Relaxed structures from a DFT study of a free-standing 1.14 nm thick (001) film of TaP (I41md); 8 atomic layers, unlike faces with the top one Ta-terminated, with 9 F atoms/nm² adsorbed in an ordered layer on the top face

They can include metastable forms, forms that only their symmetry keeps from distorting, and reference structures, such as a clean host or a free molecule. Many lattices were held, and may come from another functional.

A film (1 F, 4 P and 4 Ta atoms), relaxed in PBEsol:
9
Lattice="3.3248 0 0 0 3.3248 0 0 0 24.5" pbc="T T F"
P 1.493 0.178 7.392
Ta 3.156 1.84 8.324
P 3.155 0.177 10.219
Ta 1.492 1.839 11.166
P 3.154 1.843 13.055
Ta 1.492 0.182 13.989
P 1.493 1.846 15.886
Ta 3.156 0.188 16.801
F 3.157 0.281 18.672

A film (1 F, 4 P and 4 Ta atoms), relaxed in PBEsol:
9
Lattice="3.3248 0 0 0 3.3248 0 0 0 24.5" pbc="T T F"
P 1.672 0.009 7.456
Ta 0.01 1.671 8.392
P 0.012 0.008 10.286
Ta 1.675 1.67 11.235
P 0.013 1.667 13.116
Ta 1.676 0.005 14.061
P 1.684 1.667 15.934
Ta 0.022 0.005 16.898
F 1.684 0.006 18.305

A film (1 F, 4 P and 4 Ta atoms), relaxed in PBEsol:
9
Lattice="3.3248 0 0 0 3.3248 0 0 0 24.5" pbc="T T F"
P 1.678 0.073 7.504
Ta 0.015 1.736 8.433
P 0.016 0.073 10.327
Ta 1.678 1.736 11.27
P 0.015 1.739 13.156
Ta 1.678 0.078 14.088
P 1.677 1.74 15.982
Ta 0.014 0.086 16.894
F 0.014 0.279 18.758

A film (1 F, 4 P and 4 Ta atoms), relaxed in PBEsol:
9
Lattice="3.3248 0 0 0 3.3248 0 0 0 24.5" pbc="T T F"
P 1.707 3.299 7.502
Ta 0.044 1.637 8.433
P 0.044 3.299 10.325
Ta 1.707 1.637 11.269
P 0.044 1.637 13.151
Ta 1.707 3.299 14.096
P 1.707 1.637 15.96
Ta 0.044 3.299 16.918
F 0.044 1.637 18.345

A film (1 F, 4 P and 4 Ta atoms), relaxed in r2SCAN:
9
Lattice="3.3248 0 0 0 3.3248 0 0 0 24.5" pbc="T T F"
P 1.707 3.299 7.411
Ta 0.044 1.637 8.375
P 0.044 3.299 10.286
Ta 1.707 1.637 11.254
P 0.044 1.637 13.156
Ta 1.707 3.299 14.128
P 1.707 1.637 16.007
Ta 0.044 3.299 16.974
F 0.044 1.637 18.409

A film (1 F, 4 P and 4 Ta atoms), relaxed in PBEsol:
9
Lattice="3.3248 0 0 0 3.3248 0 0 0 24.5" pbc="T T F"
P 1.674 0.01 7.521
Ta 0.012 1.673 8.451
P 0.012 0.01 10.344
Ta 1.674 1.673 11.289
P 0.012 1.673 13.176
Ta 1.674 0.01 14.108
P 1.674 1.673 16.003
Ta 0.012 0.01 16.916
F 0.012 0.01 18.789

A film (1 F, 4 P and 4 Ta atoms), relaxed in r2SCAN:
9
Lattice="3.3248 0 0 0 3.3248 0 0 0 24.5" pbc="T T F"
P 1.674 0.01 7.432
Ta 0.012 1.673 8.395
P 0.012 0.01 10.306
Ta 1.674 1.673 11.275
P 0.012 1.673 13.181
Ta 1.674 0.01 14.137
P 1.674 1.673 16.055
Ta 0.012 0.01 16.969
F 0.012 0.01 18.844
